First-principles data

At the r2SCAN+SOC level, the (11-20) surface of Ti2TaMo3 in P3m1 (4.5 Å film) shows a D(E) averaged from about 0.2 eV below to about 0.2 eV above EF of 1.635 states/eV per atom.

According to LDA, a (110)-oriented film of NbTi (approximately 10 Å thick, with Al on the outermost Nb sites) has a D(E) averaged from about 0.2 eV below to about 0.2 eV above EF of 1.304 states/eV per atom.

According to r2SCAN+rVV10, a (0001) slab of rhombohedral Cu3Ni2Mg in R-3m, no. 166 (film thickness 6.3 Å) (remark: doubtful) has a D(E) averaged from about 0.2 eV below to about 0.2 eV above EF of 0.577 states/eV per atom.

According to HSE06, a (100) slab of ThCr2Si2-type Co2RbSe2 in I4/mmm, no. 139 (film thickness 7.6 Å) has a D(E) averaged from about 0.2 eV below to about 0.2 eV above EF of 0.067 states/eV per atom, a spin polarization near the Fermi level of -99.83 % and a largest single-site spin moment (m_max) of 2.376 Bohr magnetons.

At the HSE06 level, a (001)-oriented film of Rh2Cr (approximately 11 Å thick, with V on the outermost Cr sites) shows a D(E) averaged from about 0.2 eV below to about 0.2 eV above EF of 0.491 states/eV per atom.

At the HSE12s level, tetragonal CuAu2Sc3 in P4/mmm, no. 123 shows a D(E) averaged from about 0.2 eV below to about 0.2 eV above EF of 0.502 states/eV per atom.

At the WC level, a (110) slab of tetragonal Zn4AuPt3 in P4/mmm, no. 123 (film thickness 6.0 Å) (remark: doubtful) shows a D(E) averaged from about 0.2 eV below to about 0.2 eV above EF of 0.365 states/eV per atom.

At the LDA level, a (100)-oriented film of Ag8Ge (slab thickness of about 9 Å) shows a D(E) averaged from about 0.2 eV below to about 0.2 eV above EF of 0.271 states/eV per atom.

According to HSE06, a (110) slab of tetragonal Mo5Ta4Ti in P4/mmm, no. 123 (film thickness 6.8 Å) (remark: doubtful) has a D(E) averaged from about 0.2 eV below to about 0.2 eV above EF of 0.678 states/eV per atom.

At the r2SCAN level, a (110) slab of tetragonal Sn3CdSe4 in P4/mmm, no. 123 (film thickness 14.7 Å) shows a D(E) averaged from about 0.2 eV below to about 0.2 eV above EF of 0.045 states/eV per atom.

According to HSE06, a (110) slab of tetragonal Ni3Co2Fe3 in P4mm, no. 99 (film thickness 3.4 Å) has a D(E) averaged from about 0.2 eV below to about 0.2 eV above EF of 0.199 states/eV per atom, a spin polarization near the Fermi level of 0.44 % and a largest single-site spin moment (m_max) of 3.322 Bohr magnetons.

At the HSE06 level, the (10-10) surface of Y3CBi in P63/mmc (17.5 Å film) shows a D(E) averaged from about 0.2 eV below to about 0.2 eV above EF of 0.714 states/eV per atom.

At the MS1 level, a (10-10) slab of hexagonal Ga3RhIr2Mg3 in P-62m, no. 189 (film thickness 6.3 Å) shows a D(E) averaged from about 0.2 eV below to about 0.2 eV above EF of 0.414 states/eV per atom.

According to LDA, a (010) slab of orthorhombic SnMnSb2O8 in Cmmm, no. 65 (film thickness 3.4 Å) (remark: not the ground state) has a D(E) averaged from about 0.2 eV below to about 0.2 eV above EF of 0.117 states/eV per atom, a spin polarization near the Fermi level of -7.13 % and a largest single-site spin moment (m_max) of 3.660 Bohr magnetons.

At the BLYP level, a (111) slab of cubic Ni6Pd2N in Fm-3m, no. 225 (film thickness 12.7 Å) shows a D(E) averaged from about 0.2 eV below to about 0.2 eV above EF of 1.373 states/eV per atom.

At the LDA level, a (100) slab of orthorhombic Co5V in Cmmm, no. 65 (film thickness 8.7 Å) (remark: doubtful) shows a D(E) averaged from about 0.2 eV below to about 0.2 eV above EF of 1.455 states/eV per atom, a spin polarization near the Fermi level of -44.72 % and a largest single-site spin moment (m_max) of 1.498 Bohr magnetons.

According to vdW-DF2, monoclinic ZnPtSr2 in P21/m, no. 11 has a D(E) averaged from about 0.2 eV below to about 0.2 eV above EF of 0.551 states/eV per atom.

According to r2SCAN+SOC, a (001) slab of tetragonal Mo2Nb in I4/mmm, no. 139 (film thickness 4.8 Å) has a D(E) averaged from about 0.2 eV below to about 0.2 eV above EF of 1.983 states/eV per atom.

According to HSE12, the (110) surface of Co4Ga3Ge in P4/mmm (8.0 Å film) has a D(E) averaged from about 0.2 eV below to about 0.2 eV above EF of 0.155 states/eV per atom, a spin polarization near the Fermi level of 32.50 % and a largest single-site spin moment (m_max) of 1.866 Bohr magnetons.

According to r2SCAN+rVV10, monoclinic MnTiSe4 in C2/m, no. 12 has a D(E) averaged from about 0.2 eV below to about 0.2 eV above EF of 0.281 states/eV per atom, a spin polarization near the Fermi level of 66.11 % and a largest single-site spin moment (m_max) of 3.372 Bohr magnetons.

According to PBEsol+SOC, a (0001)-oriented film of Co3Fe2 (thickness ≈ 10 Å, indexed as {111} in the underlying cubic cell, Ru substituted for the outermost Fe) has a D(E) averaged from about 0.2 eV below to about 0.2 eV above EF of 1.389 states/eV per atom, a largest single-site spin moment (m_max) of 1.508 Bohr magnetons and a magnitude of the largest atomic orbital magnetic moment of 0.072 Bohr magnetons.

According to BLYP, a (100) slab of orthorhombic NiPt2Ta in Pmmn, no. 59 (film thickness 8.8 Å) has a D(E) averaged from about 0.2 eV below to about 0.2 eV above EF of 0.620 states/eV per atom.

According to PBEsol, the (10-10) surface of Ti4Ir3 in P63/m (12.9 Å film) has a D(E) averaged from about 0.2 eV below to about 0.2 eV above EF of 0.786 states/eV per atom.

According to optB88-vdW, a (110) slab of tetragonal WTi2 in I4/mmm, no. 139 (film thickness 6.8 Å) has a D(E) averaged from about 0.2 eV below to about 0.2 eV above EF of 1.691 states/eV per atom.